Simulation summary

unsupported 6-cation-layer (101) slab cleaved from ferroelectric o-Hf0.5Zr0.5O2 (Pca21), polar direction c, Hf/Zr/Hf/Zr plane sequence, 1×2 slab cell, O²⁻ addition (positive face) and removal (negative face), 1 of each per 74 Å² cell by r2SCAN+rVV10 (remark: not checked against measurements) => surface stress σs perpendicular to the 5.04 Å cell vector (negative if compressive) 4.60 N/m, magnitude of the shear component of the surface stress along the 5.04 Å axis 0.25 N/m